{"formula": "Fe1 Li1 O4 Sb1", "sg": "Pnma", "xc": "DFT-LDA", "remark": "not the ground state", "density of states N(E) averaged over approximately E_F ± 0.4 eV [states/eV per atom]": 0.382, "spin polarisation near the Fermi level [%]": -71.02, "maximum atom-resolved spin moment [μB]": 3.644}